With BLYP, we obtain for Li₂CaOTe in P4/mmm a ΔEf of -1.84 eV atom⁻¹.
Calculations on Tl2H2IBr3 in Fmm2 with r²SCAN yield a ΔEf of -0.67 eV atom⁻¹.
Calculations on CaMg₂S₃ in Immm with GGA-PBEsol yield a ΔEf of -1.71 eV atom⁻¹.
Calculations on Sc₅Pd in C2/m with HSE06 yield a ΔEf of -0.32 eV atom⁻¹.
With optB88-vdW, we obtain for LuNbSe₄ in C2/c (remark: doubtful: it includes the strain energy of another functional's geometry) a ΔEf of -1.13 eV atom⁻¹.
With r²SCAN, we obtain for SrSc2O4 in Pnma a ΔEf of -3.66 eV atom⁻¹.
With HSE06, we obtain for aluminum vanadate in F4̄3m a ΔEf of -2.78 eV atom⁻¹.
Calculations on Ti₂Ru₃RhAl₂ in P4/mmm with r²SCAN yield a ΔEf of -0.93 eV atom⁻¹.